Computed values

formula	symmetry	case	functional	volume [Å³ per atom]
YZn2Ga intermetallic	No. 63	-	DFT-r2SCAN	18
Cd6SnS3Se4	Cm	+2% biaxial strain in the (001) plane	DFT-r2SCAN	23